## LiAl(CN2)2 (C2/m, #12)
PBEsol results
volume per atom: 9.7 Å³ per atom

## perovskite InCrO3
PBE results
calculated direct gap Eg^dir: 0.60 eV

## silver chromium disulfide (R3m, #160)
r2SCAN+rVV10 results
E_f: -0.73 eV per atom

## ZrNiGe (R3m, #160)
PBE results
volume per atom: 16.5 Å³ per atom

## Mg3Fe2H14 (P-3, #147)
r2SCAN results
mass density: 2.48 g/cm^3
decomposition energy (negative if stable): 127 meV atom⁻¹
cohesive energy (E_coh): 2.58 eV per atom

## Cs3Zr2F11 (I4/mmm, #139)
r2SCAN results
calculated band gap: 7.32 eV

## CrWN2 (P-6m2), no spin
r2SCAN results
volume per atom: 9.2 Å³ per atom

## KCrSn2O6 (P2/m, #10)
r2SCAN+U results
E_f: -1.99 eV per atom